monoclinic HfGe2SiO8 [C2/m], neutral hafnium-on-germanium antisite defect (HfGe), 24-atom cell, chemical potentials of the pure elements by HSE06 (remark: doubtful) => formation energy E_f -4.75 eV
orthorhombic ordered In0.5Al0.5P0.5As0.5 [I212121], neutral missing phosphorus atom (VP), 32-atom cell, chemical potentials of the pure elements by r2SCAN => formation energy E_f 3.54 eV
hexagonal Ca2Cu3Ga [P63/mmc], neutral missing gallium atom (VGa), 36-atom cell, chemical potentials of the pure elements by MACE-MPA-0 (machine-learned potential) => formation energy E_f 1.93 eV
orthorhombic K2PdO2 [Cmc21], neutral lithium at an interstitial site (Li_i), 30-atom cell, chemical potentials of the pure elements by PBEsol (remark: doubtful) => formation energy E_f 1.20 eV
orthorhombic Rb2ZnGe [Cmcm], neutral missing zinc atom (VZn), 32-atom cell, chemical potentials of the pure elements by r2SCAN => formation energy E_f 1.76 eV
Sc4IrNiCu2 [R-3m], neutral Sc-on-Cu antisite, 32-atom cell, from the pure elements by r2SCAN+SOC (remark: doubtful: it includes the strain energy of another functional's geometry) => formation energy E_f 1.52 eV
triclinic Fe4CoNi7 [P-1], neutral iron-on-nickel antisite defect (FeNi) (site 4 of 4), 24-atom cell, chemical potentials of the pure elements by PBEsol => formation energy E_f 0.10 eV
tetragonal Ta3Cr [P4/mmm], neutral missing tantalum atom (VTa) (13-fold site), Cr-rich limit, 32-atom supercell by PBEsol => formation energy E_f 3.69 eV
tetragonal Ca2Pt3PdAl4 [P-4m2], neutral missing platinum atom (VPt) (4-fold site), 40-atom cell, chemical potentials of the pure elements by vdW-DF-cx (remark: doubtful: it includes the strain energy of another functional's geometry) => formation energy E_f 2.15 eV
trigonal Zr3IrCoNiAl3 [P3], neutral iridium-on-zirconium antisite defect (IrZr), 27-atom cell, chemical potentials of the pure elements by r2SCAN => formation energy E_f 1.52 eV
rhombohedral Ti2WCo9 [R3m], neutral titanium-on-cobalt antisite defect (TiCo) (site 2 of 3), 36-atom cell, chemical potentials of the pure elements by PBEsol => formation energy E_f 0.03 eV
trigonal Hf2Zr2NbS10 [P-3m1], neutral sulfur-on-zirconium antisite defect (SZr), 45-atom cell, chemical potentials of the pure elements by rVV10 => formation energy E_f 6.14 eV